{"formula": "Cd5S3Se2", "sg": "Immm", "xc": "MACE-MPA-0 (machine-learned potential)", "cell volume per atom [Å^3/atom]": 22.0}
{"formula": "NbMo3Ir6Co6", "sg": "Imm2", "xc": "PET-OMat-S (machine-learned potential)", "cell volume per atom [Å^3/atom]": 13.5}